Calculated properties

r²SCAN gives Y4Ti4SiGe3 (I4mm) a volume of 20.9 Å³/atom.